DFT results

Sc5Bi4Se, (001) film, about 15 Å thick (on the ordered crystal's own axes), with In for the outermost Bi by LDA → E_vac − EF 4.5 eV
CaAlSi (I41md), (100) surface, 12.6 Å film by r2SCAN → E_vac − EF 3.7 eV
monoclinic Au3GeLa (Cm), (0 1 0)-oriented surface, t_film = 13.0 Å by r2SCAN → E_vac − EF 4.1 eV
Ca4PdAg (P4/mcc), (101) surface, 9.5 Å film by mBEEF → E_vac − EF 2.9 eV
HfZrCu3 (Cmcm), (010) surface, 12.6 Å film by HSE06 → E_vac − EF 3.4 eV
monoclinic Au4PdSc (C2/m), (0 1 0)-oriented surface, t_film = 12.9 Å by HSE06 → E_vac − EF 4.7 eV
AlIr4, (100) slab, ≈9-Å-thick layer, film plane {310} in the underlying cubic frame, outermost Ir exchanged for Pt by r2SCAN → E_vac − EF 5.0 eV
rhombohedral Pt2RhSc4Zn (R-3m), (10-10)-oriented surface, t_film = 4.0 Å by HSE12s → E_vac − EF 3.1 eV
cubic Al5Se8 (F-43m), (0 0 1)-oriented surface, t_film = 10.4 Å by HSE06 → E_vac − EF 5.9 eV
TiNb2Ge6 (C222), (001) surface, 13.5 Å film by r2SCAN → E_vac − EF 4.2 eV
cubic Co2MgZr (Fm-3m), (1 1 0)-oriented surface, t_film = 4.3 Å by r²SCAN+rVV10 → E_vac − EF 3.9 eV
CuNb2, (001) slab, ~9 Å thick, outermost Nb replaced by Zr by HISS → E_vac − EF 4.2 eV